the gas-phase dissociative ionization e⁻ + Ta(NMe2)3 → Ta(NMe2)2 + NMe2⁺ + 2 e⁻ by r2SCAN-D4//ωB97X-D3(BJ) (remark: not checked against measurements; a ground state's spin is unsure; the ion is taken intact, though it has a lower isomer) → 0 K thermochemical limit for the reaction 12.27 eV
the gas-phase dissociative ionization e⁻ + Mo(NCMe)2 → Mo(NCMe) + MeCN⁺ + 2 e⁻, NCMe: acetonitrile by PBE0-D3(BJ)//ωB97X-D3(BJ) (remark: not checked against measurements) → 0 K thermochemical limit for the reaction 12.01 eV
the gas-phase ion-pair formation e⁻ + NbI2 → NbI⁺ + I⁻ + e⁻ by PBE0-D3(BJ)//ωB97X-D3(BJ) (remark: not checked against measurements) → 0 K thermochemical limit for the reaction 7.59 eV
loss of I⁻ from ZnClI on gas-phase electron attachment to leave neutral ZnCl by ωB97M-V//ωB97X-D3(BJ) (remark: not checked against measurements) → 0 K thermochemical limit for the reaction 0.27 eV
gas-phase dissociative ionization e⁻ + GeMe(SiH3) → GeMe + SiH3⁺ + 2 e⁻ by B2GP-PLYP-D3(BJ)//ωB97X-D3(BJ) (remark: not checked against measurements) → 0 K thermochemical limit for the reaction 10.41 eV
gas-phase reaction e + Rh(PH3) → PH3⁺ + Rh + 2e by ωB97M-V//ωB97X-D3(BJ) (remark: not checked against measurements; a ground state's spin is unsure; an atom's spin-orbit lowering may be too small) → 0 K thermochemical limit for the reaction 11.75 eV
gas-phase EI fragmentation GaHF + e⁻ → [GaF]⁺ + H + 2e⁻ by ωB97M-V//ωB97X-D3(BJ) (remark: not checked against measurements) → 0 K thermochemical limit for the reaction 11.40 eV
the gas-phase dissociative electron attachment e⁻ + BMe2(NMe2) → BMe2 + NMe2⁻ by ωB97M-V//ωB97X-D3(BJ) (remark: not checked against measurements) → 0 K thermochemical limit for the reaction 4.84 eV